Within DFT (r2SCAN), Be3Zn3S5Se (P3m1) (+1% biaxial strain in the (0001) plane) is found to have a strain energy per atom of 1.863 meV per atom and a mean biaxial stress (tension positive) of 1.679 GPa.
Within DFT-PBEsol, ordered Cs$_{0.5}$Rb$_{0.5}$Te (Pmc2$_{1}$, No. 26) (+2% biaxial strain in the (001) plane) is found to have a strain energy per atom of 1.635 meV per atom and a mean biaxial stress (tension positive) of 0.295 GPa.
Ba2Bi2O2S3 (C2/m) (-2.25% biaxial strain in the (100) plane) was studied in DFT-PBEsol, where its strain energy per atom equals 6.075 meV per atom and its mean biaxial stress (tension positive) equals -1.872 GPa.
normal spinel magnesium aluminum oxide (-4.5% uniaxial strain along [111], other dimensions held) was studied in rigid-ion Morse (force field), where its strain energy per atom equals 22.98 meV per atom and its uniaxial tensile stress (negative in compression) equals -17.78 GPa.
Within rigid-ion Morse (force field), BaSr$_{5}$Si$_{2}$O$_{10}$ (Fmm2, No. 42) (-3.6% biaxial strain in the (001) plane, other dimensions held) is found to have a strain energy per atom of 20.91 meV per atom and a mean biaxial stress (tension positive) of -6.323 GPa.
NaCl-type strontia (-2.4% uniaxial strain along [111], other dimensions held) was studied in DFT-PBEsol, where its strain energy per atom equals 5.403 meV per atom and its uniaxial tensile stress (negative in compression) equals -4.047 GPa.
Within DFT (r2SCAN), Mg$_{2}$HfZrN$_{4}$ (P2/m, No. 10) (+2.4% biaxial strain in the (010) plane) is found to have a strain energy per atom of 17.33 meV per atom and a mean biaxial stress (tension positive) of 10.08 GPa.
Within BEEF-vdW, Cd6Zn2SSe7 (P3m1) (+3% biaxial strain in the (0001) plane) is found to have a strain energy per atom of 10.89 meV per atom and a mean biaxial stress (tension positive) of 2.131 GPa.